monoclinic HfO2 [P21/c], Si on Hf's site by HSE06 (remark: some electrons of Si_Hf(-2) may be the host's own; shallow levels aren't counted) → lowest stable charge state -2 e
bixbyite In2O3 [Ia-3], Al on In's site next to Mg on In's site by HSE06 (remark: shallow levels aren't counted) → lowest stable charge state -1 e
InGaZnO4 [P2/m, #10], N-Li pair (N_{O}–Li_{Zn}), an ordered alloy by HSE06 (remark: shallow levels aren't counted) → lowest stable charge state -2 e
ZnTe, P-Cl pair (P_{Te}–Cl_{Te}) by HSE06 (remark: the host may rearrange around Cl_Te–P_Te(-2); shallow levels aren't counted) → lowest stable charge state -2 e
alpha-quartz GeO2 [P3121], Ge vacancy by HSE06 (remark: v_Ge(-4) may not be converged; v_Ge can rearrange into a lower defect; shallow levels aren't counted) → lowest stable charge state -4 e
wurtzite AlN [P63mc], Mg on Al's site next to a vacancy of Al by HSE06 (remark: Mg_Al–v_Al(-4) may not be converged; Mg_Al–v_Al can rearrange into a lower defect; shallow levels aren't counted) → lowest stable charge state -4 e
β-Si3N4 [P63/m], Hf on Si's site next to Mg on Si's site by HSE06 (remark: shallow levels aren't counted) → lowest stable charge state -2 e
anatase TiO2 [I41/amd], Al on Ti's site next to Y on Ti's site by HSE06 (remark: shallow levels aren't counted) → lowest stable charge state -2 e